Formula & Symmetry & System & Method & Remark & Result \\
\hline
Zr2TiS3H3I3 & Cm & - & HSE06+D3(BJ) & - & electron band mass 0.90 mₑ \\
Pd2Al & Cmc21 & - & PBEsol & - & density of states within about 0.2 eV of the Fermi energy 0.350 states/eV per atom \\
GaAl6BN8 & F-43m, No. 216 & at 4.5 GPa & PET-MAD-S 1.6 (machine-learned potential) & - & average volume per atom 9.8 A^3/atom \\
Nb10PbSi & C2/m, No. 12 & - & r2SCAN & - & density ρ 8.902 g cm⁻³; mean NN distance 2.821 Å; a 7.008 Å; b-axis lattice constant 9.154 Å; c-axis lattice parameter 6.994 Å; conventional-cell β 104.5 degrees \\
Cd2SiTe4 & I-42m & - & LDA & doubtful & mh* (harmonic average over directions) 0.255 mₑ \\
Fe2InPb & Imm2, No. 44 & - & r2SCAN & - & average volume per atom 19.4 A^3/atom \\
Lu2IClBr4 & P1 & - & PET-OMat-S+D3(BJ) (machine-learned potential) & - & minimum optical phonon frequency ω_min at the Γ point (imaginary modes negative) 40.51 cm⁻¹ \\
MgPb2ZnSe4 & P-42m, No. 111 & - & HSE06 & - & average volume per atom 31.7 A^3/atom \\
Ga2Te3 & I4_1md, No. 109 & +1.5% biaxial strain in the (001) plane & r2SCAN & - & minimum optical phonon frequency ω_min at the Γ point (imaginary modes negative) 32.27 cm⁻¹; mean electronic dielectric constant ε∞ 6.897; orientationally averaged refractive index in the long-wavelength limit 2.626 \\
YCuAl & C2/m & - & HSEsol & - & density of states within about 0.2 eV of the Fermi energy 0.476 states/eV per atom \\
Cu2GeSSe2 & Cmc2_1, No. 36 & +2.4% biaxial strain in the (010) plane & PBEsol & - & calculated E_gap 0.00 eV \\
Mg2C & Fm-3m & +2.25% biaxial strain in the (110) plane, other dimensions held & HSE06 & - & calculated smallest valence-to-conduction band gap at the same k-point 1.929 eV \\
Au3Pt & I4/mmm, No. 139 & - & WC & - & density of states within about 0.2 eV of the Fermi energy 0.337 states/eV per atom; ⟨vF⟩ 8.673 10⁵ m/s \\
RbLi2P & R-3m, No. 166 & - & PBEsol+D3(BJ) & - & mh* (harmonic average over directions) 0.414 mₑ \\
PbZn4SSe4 & R3m & - & HSE06 & - & electron band mass 0.88 mₑ \\
MgSbS2Cl & C2/m & - & PBEsol & - & static dielectric constant 21.7 \\
Rb3InI4 & Cmmm & - & PBEsol & - & electron band mass 0.49 mₑ \\
GaAl2As2Sb & Imm2, No. 44 & +3.6% biaxial strain in the (010) plane, other dimensions held & LDA & - & calculated E_gap 0.59 eV \\
LaY4 & I4/m, No. 87 & - & PET-OMAD-S (machine-learned potential) & - & minimum optical phonon frequency ω_min at the Γ point (imaginary modes negative) 51.79 cm⁻¹ \\
MgBeZn4Se2Te4 & Cm, No. 8 & - & PET-OMAD-S+D3(BJ) (machine-learned potential) & - & aggregate shear-wave velocity VS 2.080 km s⁻¹; Debye temperature (elastic) 238.0 K \\
LaAlSeS & Pm, No. 6 & - & r2SCAN & - & electron band mass 0.46 mₑ \\
Ag2Cu3Al2 & C2/m, No. 12 & - & PBEsol & - & density of states within about 0.4 eV of the Fermi energy 0.257 states/eV per atom \\
CsRbCaI4 & I4mm, No. 107 & - & HLE17 & - & electron band mass 0.90 mₑ \\
SrLaAuIn & F-43m, No. 216 & - & PBEsol & - & Debye temperature (elastic) 163.0 K \\